Calculated properties

1. pristine Mo(110) compared with an amorphous Si₃N₄ surface carrying 4.3 NH₂ and 4.3 NH groups per nm², initial uptake of MoCl5 after the inhibitor benzotriazole (100 Pa; a full layer wherever it stays), precursor at 10 Pa: transition-state theory on r2SCAN+rVV10 (no better than guessing on published processes) (remark: this method missed its lab check on sticking probabilities; first steps on ideal surfaces, not a film's selectivity; one patch of a glass that a learned potential made; the limits are for a further step that takes 1 s or no time; the slab has a lower form; this approach missed its lab check on selectivity; uptake on Mo(110) may be too high; uptake on Si3N4 is rough) lower limit of the common logarithm of the Mo(110)-to-Si₃N₄ uptake-rate ratio at 250 °C 11.9, lower limit of the common logarithm of the Mo(110)-to-Si₃N₄ uptake-rate ratio at 400 °C 10.5, lower limit of the common logarithm of the Mo(110)-to-Si₃N₄ uptake-rate ratio at 550 °C 9.7, maximum log10 ratio of uptake rates, Mo(110) over Si₃N₄, at 250 °C (upper bound) 24.8, maximum log10 ratio of uptake rates, Mo(110) over Si₃N₄, at 400 °C (upper bound) 20.6, maximum log10 ratio of uptake rates, Mo(110) over Si₃N₄, at 550 °C (upper bound) 17.9